First-principles data

## molecular O2 interstitial defect in amorphous InGaO (In/Ga = 2/1), at a site beside a void where it rests at charge 0 as a triplet O2 molecule, with O bonded to In at 2.40 Å, and O bonded to In at 2.63 Å
HISS results
remark: a learned potential made the glass; not checked against measurements, and a related check on crystals missed; one site in one model
defect correlation energy U_eff: 1.42 eV

## Ar + Tc system (two neutral atoms in free space), lowest unrestricted SCF solution located
scalar-relativistic MP2 results
remark: unlike r2SCAN's
net number of unpaired spins at a separation of 0.35 Å: 1
net number of unpaired spins at a separation of 1.2 Å: 1